Computed values

Formula, Symmetry, System, Theory, Result
(001)-oriented ErIrGe2 surface, Immm, "terminated by half a layer of Er, with 2 Ge beneath", DFT (r2SCAN), "Er surface-atom displacement along the outward normal, referenced to the slab center -0.46 Å"
YTi0.875V0.125O3, Pnma, random mixed crystal, hybrid DFT (HSE06), calculated band gap Eg 1.41 eV
sodium zinc phosphate, P21/c, Zn-site Mn, r2SCAN with HSE06 band edges, (2+/1+) charge transition level above the VBM 0.20 eV; (2+/1+) charge transition level below the CBM 5.67 eV; (1+/0) charge transition level above the VBM 1.69 eV; donor ionization energy (1+/0) 4.18 eV
sinoite (disilicon dinitride oxide), -, N-site F, r2SCAN with HSE06 band edges, "0–0 transition energy for electron capture starting from charge state +2 3.79 eV; relaxation energy E_rel (electron capture, initial charge +2) 2.56 eV; mean energy of the phonons coupled to electron capture by a center of charge +2 37 meV; Huang–Rhys factor S (lower bound, electron capture, q = +2) 70.0; configuration-coordinate crossing-point barrier for electron capture by the +2 charge state 0.15 eV; PL peak position for radiative electron capture by the +2 charge state 1.23 eV"